Within LAK on r2SCAN geometries, a Zn atom (bonded to 4 O; 1.94 Å from the defect) at an O vacancy (charge +2; the missing O was bonded to 2 Ga and 1 Zn; nearest metals Ga at 1.6 Å, Zn at 1.9 Å, Zn at 2.5 Å, Ga at 2.8 Å and Zn at 3.1 Å) in non-crystalline InGaZnO$_4$ (remark: such values missed their lab check; a learned potential made the glass; includes a lasting rearrangement of the glass) is found to have a quadrupole coupling C_Q of ⁶⁷Zn of -20.2 MHz.